DFT results

| Crystal | Case | Method | Remark | Result |
|---|---|---|---|---|
| amorphous SiO2 with 4.1 OH per nm² | O atom (bonded to C and Hf; accepting an H bond from O; one of 4 alike) of intact adsorbed Hf(OiPr)4, coverage 0.34 per nm² | r2SCAN+rVV10 | one small patch, and a learned potential made the glass; the surface is metastable, as it has a lower form; at best metastable, as a reacted form is lower | bond length O-C 1.42 Å; bond length O-Hf 2.00 Å; hydrogen-bond length from H to its acceptor (accepted from O) 1.67 Å; height above the adsorbate-free surface's top heavy atom 1.6 Å |
| bare Al(111) slab | O atom (in C5H7CuO2; bonded to C, and to Al of the surface) of the adsorbed product of the step Cu(acac)2 → Cu(acac)* + acac*, adsorbate coverage of 0.91 per nm² | r2SCAN+rVV10 | the product may have lower forms | bond length O-C 1.29 Å; bond length O-Al (to the surface) 1.86 Å; height above the adsorbate-free surface's top heavy atom 2.2 Å |
| bare W(110) slab | O atom (in C5H7O2; bonded to C, and to 2 W of the surface) of the adsorbed product of the step Cu(acac)2 → Cu(acac)* + acac*, adsorbate coverage of 0.88 per nm² | r2SCAN+rVV10 | the product may have lower forms | bond length O-C 1.40 Å; shortest bond length O-W (to the surface) 2.11 Å; longest bond length O-W (to the surface) 2.18 Å; height above the adsorbate-free surface's top heavy atom 1.7 Å |
| clean bixbyite Y₂O₃(111) surface | O atom (in C5H7O2; bonded to C, and to 2 Y of the surface) of reacted acetylacetone (enol) (split into C5H7O2 (on Y) and H (on O)), adsorbate coverage of 0.52 per nm² | r2SCAN+rVV10 | other products may be lower | bond length O-C 1.28 Å; shortest bond length O-Y (to the surface) 2.52 Å; longest bond length O-Y (to the surface) 2.57 Å; height above the adsorbate-free surface's top heavy atom 0.6 Å |
| amorphous HfO₂ with a surface OH density of 6.7 nm⁻² | O atom (in C4H10AlO; bonded to C and Al, and to Hf of the surface) of the adsorbed product of the step O-H* + AlMe2(OiPr) → O-AlMe(OiPr)* + CH4, adsorbate coverage of 0.84 per nm² | r2SCAN+rVV10 | one small patch, and a learned potential made the glass; the product may have lower forms | bond length O-C 1.44 Å; bond length O-Al 1.82 Å; bond length O-Hf (to the surface) 2.19 Å; height above the adsorbate-free surface's top heavy atom -0.9 Å |
| cubic diamond (C) | O_{C}-Al_{C} pair, q = -2, point group C1 | PBEsol at r2SCAN's lattice | - | bond length O-C (at the defect) 1.294 Å |
| hydroxylated hexagonal La₂O₃(0001) with a surface OH concentration of 10.0 × 10¹⁴ cm⁻² | O atom (in C2H3O2; bonded to C, and to La of the surface; accepting an H bond from O) of the adsorbed product of the step OH* + AcOH → OAc* + H2O, adsorbate coverage of 0.83 per nm² | r2SCAN+rVV10 | one of several forms of this termination; the surface is metastable, as it has a lower form; the product may have lower forms | bond length O-C 1.25 Å; bond length O-La (to the surface) 2.76 Å; hydrogen-bond length from H to its acceptor (accepted from O) 2.13 Å; height above the adsorbate-free surface's top heavy atom 1.0 Å |
| bare wurtzite ZnO(10-10) | O atom (bonded to C, and to Zn of the surface) of intact adsorbed HCOOH, coverage 0.75 per nm² | r2SCAN+rVV10 | at best metastable, as a reacted form is lower | bond length O-C 1.31 Å; bond length O-Zn (to the surface) 1.97 Å; height above the adsorbate-free surface's top heavy atom 1.4 Å |